HfO2 in Pca2_1, complex of a H interstitial defect and a Ti substitutional on Hf, charge -3, spin 1, about C1 symmetry, nucleus: Hf with 7 O at 2.05 to 2.22 Å, 3.46 Å from the atom with the most spin by HSE06 (remark: hardly checked against measurements for such a metal; the electron may be partly the host's own; the isotropic part lacks core polarization) → isotropic hyperfine coupling constant of ¹⁷⁷Hf 4.56 MHz, ¹⁷⁷Hf anisotropic hyperfine parameter b (A∥ = a + 2b) -0.14 MHz